1. MoNb4 in I4/m, (110) surface plane, 15.4 Å film: LDA (remark: doubtful: it includes the strain energy of another functional's geometry) surface energy 2.9 J/m²
2. Ag3ZnAl6 in P-3m1, (10-10) surface, 5.1 Å film: r2SCAN surface energy 0.8 J/m²
3. BiIn2Te in Cmcm, (001) surface plane, 12.4 Å film: r2SCAN surface energy 0.2 J/m²
4. ScHfN2 in P4/mmm, (110) surface, 11.2 Å film: PET-OMat-S (machine-learned potential) surface energy 1.2 J/m²
5. NiBa2O4 in I4/mmm, (001) surface plane, 6.4 Å film: WC (remark: doubtful: it includes the strain energy of another functional's geometry) surface energy 0.4 J/m²
6. Ru3CuAl2 in P-3m1, (10-10) surface, 7.3 Å film: PBEsol surface energy 2.3 J/m²
7. ZnY3N in Cmcm, (100) surface plane, 5.3 Å film: PBEsol surface energy 1.3 J/m²
8. alpha-PbO2-type SnO2 in Pbcn, (110) surface plane, 3.7 Å film: rigid-ion Morse (force field) surface energy 1.9 J/m²